First-principles data

[HSE06] S1 Te2 Zn3 [P63mc, #186], P at the S position (PS), 1-in-8 replacement: computed maximum bandgap in the neighbourhood of the Fermi energy = 1.345 eV, computed energy of the lowest unoccupied state relative to the highest occupied state = 0.000 eV
[N12] Cl3 Cu1 Fr1 [C2/c, #15], neutral Fr monovacancy (VFr), 30-atom supercell: total spin moment per cell = 5 Bohr magnetons, largest single-site spin moment (m_max) = 0.410 Bohr magnetons
[r2SCAN] Pt4AgCu5 [P4/mmm], (101) surface, 10.8 Å film: work function = 4.92 eV
[HSE06] Bi1 Ca1 Cl1 O2 [P21/m, #11]: computed bandgap energy = 4.72 eV
[r2SCAN] Cu3 In1 O6 [C2/m, #12]: unit-cell parameter a = 6.862 Å, lattice parameter b = 9.666 Å, cell length c = 3.137 Å
[HSE06] RbK₂Bi [Fm3̄m], neutral antisite rubidium on the potassium sublattice, 32-atom cell: computed maximum bandgap in the neighbourhood of the Fermi energy = 0.767 eV, computed energy of the lowest unoccupied state relative to the highest occupied state = 0.767 eV
[r2SCAN] V2W [P-3m1], (10-10) surface, 7.3 Å film: work function = 3.88 eV
[r2SCAN+SOC] Ta2 V1 W3 [P4/mmm, #123], (1 1 0) surface, t_film = 6.7 Å: surface energy γ = 3.15 J/m^2
[OFR2] Mg4Ag3Ge [R-3m], neutral Ge vacancy, 32-atom cell: density of states within about 0.4 eV of the Fermi energy = 0.310 states/eV per atom
[r2SCAN] Al1 Co1 Mn2 [F-43m, #216], Pd at the Co position (PdCo), 1-in-8 replacement (remark: doubtful: the run may have ended in a false, metastable or unconverged electronic or spin state): unit-cell parameter a = 5.950 Å, mean distance between the dopant and its 8 nearest neighbours = 2.640 Å, relative change in volume per atom = 2.147 %
[PBEsol] Al3 As3 In2 P2 [Imm2, #44]: bulk modulus = 70 GPa
[MACE-MPA-0 (machine-learned potential)] C1 Hf2 [R-3m, #166], (11-20) surface, t_film = 8.1 Å: surface energy γ = 2.34 J/m^2
[HSE06] Bi1 C4 Y8 [C2/m, #12], (1 1 0) surface, t_film = 6.9 Å: electron affinity (EA) = 2.91 eV
[rVV10] Hf2 Se4 Sn1 Te2 [P3m1, #156], Bi at the Hf position (BiHf) (next to 6 Se), 1-in-8 replacement: density of states within about 0.4 eV of the Fermi energy = 0.333 states/eV per atom
[PET-OMAD-S (machine-learned potential)] BaZn2AsSb [P4/nmm], (100) surface, 9.7 Å film: surface energy γ = 0.48 J/m^2
[r2SCAN+rVV10] Al5 Ba1 Pd2 [Immm, #71], (0 1 0) surface, t_film = 11.0 Å: surface energy γ = 1.35 J/m^2
[HISS] YFeF6 [C2/m], (100) surface, 10.5 Å film: largest single-site spin moment (m_max) = 4.317 Bohr magnetons
[r2SCAN] Lu1 O6 Sc1 Y2 [P-6m2, #187], N at the O position (NO) (next to 3 Lu), 1-in-18 replacement: unit-cell parameter a = 3.629 Å, cell length c = 12.40 Å, mean distance between the dopant and its 3 nearest neighbours = 2.140 Å, relative change in volume per atom = 0.529 %
[r2SCAN] Mn1 Rh2 Ti1 [P4/mmm, #123], Ni at the Mn position (NiMn), 1-in-8 replacement: ΔE_sub = 1.24 eV
[HSE06] C1 Ni6 Zn2 [Fm-3m, #225], neutral antisite Ni on the Zn sublattice (NiZn), relative to the pure elements, supercell of 36 atoms (remark: doubtful: it includes the strain energy of another functional's geometry): defect formation enthalpy ΔHf = 1.64 eV
[PBEsol] Ca1 Pb1 Sr1 [Pnma, #62], Sn at the Pb position (SnPb), 1-in-8 replacement: ΔE_sub = -0.27 eV
[GAM] Ba2 Cd1 P2 [Cmc21, #36], (1 1 0) surface, t_film = 12.9 Å (remark: doubtful: it includes the strain energy of another functional's geometry): surface energy γ = 0.62 J/m^2
[r2SCAN] C1 Ga1 Nb2 [R-3m, #166]: unit-cell parameter a = 3.148 Å, cell length c = 20.43 Å
[HSE06] Au1 Zr1 [P4/nmm, #129], (1 0 1) surface, t_film = 12.2 Å: density of states within about 0.2 eV of the Fermi energy = 0.568 states/eV per atom